{"formula": "RhNbSb", "sg": "F-43m", "case": "Sb-121 Moessbauer spectrometry", "xc": "r2SCAN", "isomer shift against InSb (Sb) [mm/s]": 2.48, "quadrupole coupling (Sb) [mm/s]": 0.00}
{"formula": "Zn16PtY2", "sg": "R3m", "xc": "r2SCAN", "interband ε2 (3 eV)": 18, "interband ε2 (5 eV)": 6.7}
{"formula": "LiAg2IBr6", "sg": "P1", "xc": "HSE06", "calculated band gap [eV]": 1.40}
{"formula": "Fe8Nb3Sc", "sg": "R3m", "xc": "r2SCAN + spin-orbit coupling", "magnetic anisotropy constant [MJ/m³]": -0.49, "magnetic anisotropy energy [meV per magnetic atom]": -0.063, "spin magnetisation [T]": 1.13}